When neutral Ti on the Te site in tetragonal Ti5Te4 (I4/m) (27-atom cell) is calculated with DFT-PBEsol, the average DOS within approximately ±0.4 eV of the Fermi level is 0.895 states/eV per atom.

When the neutral O vacancy (next to 2 Zr) in orthorhombic PZT 50/50 (Pmm2) (30-atom cell) is calculated with PBE0, the calculated occupied-unoccupied gap is 2.363 eV.

We ran DFT-PBE on FeCo2Ni (Pmm2) and found that its average DOS within approximately ±0.4 eV of the Fermi level is 1.065 states/eV per atom, its spin polarisation near the Fermi level is -41.64 % and its maximum site-projected spin moment is 2.463 μ_B.

When a nanosheet of trigonal ZrAsBr (P3m1) (1 layer) is calculated with HSEsol, the calculated direct band gap is 2.489 eV.

We ran DFT-PBEsol on monoclinic Si5C3Ge2(100) surface (C2) (3.8 Å film) (remark: doubtful: the cells may differ in a second way, such as a distortion that only some of them made, so their differences needn't come from the stated change) and found that its γ_surf is 1.63 J m⁻².

We ran DFT-PBE on rhombohedral ScTaC2(11-20) surface (R-3m) (4.8 Å film) and found that its electron work function is 3.89 eV.

We ran DFT (r2SCAN) on a sheet of MgAl2H8 (P-3m1) (3 layers) and found that its VBM depth below vacuum is 8.12 eV.

We ran optB88-vdW on orthorhombic InGa2P3 (Imm2) (remark: doubtful: it includes the strain energy of another functional's geometry) and found that its formation enthalpy is -0.32 eV per atom.

When a nanosheet of trigonal PtPBr (P3m1) (2 layers) is calculated with PBE+D3(BJ), the cleaving energy is 0.40 J m⁻².

We ran DFT (r2SCAN) on the neutral Hf vacancy in rhombohedral BaHfAl4 (R3m) (under +1% of biaxial strain in the (111) plane, 24-atom cell) and found that its average DOS within approximately ±0.4 eV of the Fermi level is 0.583 states/eV per atom.

When a F-for-O substitution (site 1 of 2) in tetragonal LiMnNbO4 (P4322) (1 in 16) is calculated with DFT-PBE, the substitution energy is 1.00 eV.

When neutral F in an interstitial position in cubic germanium nitride (I-43d) (28-atom cell) is calculated with DFT-PBE, the net spin magnetization integrated over the cell is 1 μ_B and the maximum site-projected spin moment is 0.142 μ_B.

We ran DFT-PBEsol on orthorhombic SnSi2CGe2(010) surface (Imm2) (7.7 Å film) and found that its average DOS within approximately ±0.2 eV of the Fermi level is 0.406 states/eV per atom.

When In substituting for Si in Zr3Cu4Si2 (P31m) (1 in 6) is calculated with DFT-PBEsol (remark: doubtful: it includes the strain energy of another functional's geometry), the substitution energy is 2.01 eV.

When an Au-for-Zn substitution in rhombohedral MgZnGe2O6 (R3) (1 in 4) is calculated with WC, the net spin magnetization integrated over the cell is 1 μ_B and the maximum site-projected spin moment is 0.477 μ_B.

When orthorhombic calcium manganite(100) surface (Pnma) (5.3 Å film) is calculated with SevenNet-l3i5 (machine-learned potential) (remark: not the ground state), the γ_surf is 0.92 J m⁻².

We ran DFT-PBE on the neutral Sn vacancy (next to 1 Si and 3 Sn) in rhombohedral ordered Sn0.5Ge0.25Si0.25 (R3m) (28-atom cell, from the pure elements) and found that its energy of formation is 0.42 eV.

When hexagonal Mg2PtSi(10-10) surface (P63/mmc) (3.7 Å film) is calculated with DFT (LDA), the electron work function is 3.51 eV.

We ran DFT (r2SCAN) on hexagonal MgIn5(10-10) surface (P-62m) (10.1 Å film) (remark: doubtful: it includes the strain energy of another functional's geometry) and found that its γ_surf is 0.37 J m⁻².

We ran PBE+D3 on the neutral As vacancy in rhombohedral Al4PAsSb2 (R3m) (32-atom cell) and found that its calculated occupied-unoccupied gap is 0.000 eV.

When orthorhombic disilicon dinitride oxide(110) surface (Cmc21) (14.1 Å film) is calculated with PBE+D4 (remark: doubtful: it includes the strain energy of another functional's geometry), the γ_surf is 2.06 J m⁻².

We ran DFT-PBEsol on hexagonal ZrMoN2(11-20) surface (P-6m2) (4.4 Å film) and found that its average DOS within approximately ±0.2 eV of the Fermi level is 0.751 states/eV per atom.

Experimentally, bulk ScN (rock-salt, Fm-3m) has a smallest direct gap of 2.1 eV. When rock-salt scandium nitride(001) surface (6.8 Å film) is calculated with DFT (r2SCAN), the calculated direct band gap is 0.542 eV.

We ran DFT-PBE on a Zr-for-La substitution in cubic LaYAl4 (F-43m) (1 in 4) and found that its average DOS within approximately ±0.4 eV of the Fermi level is 0.548 states/eV per atom.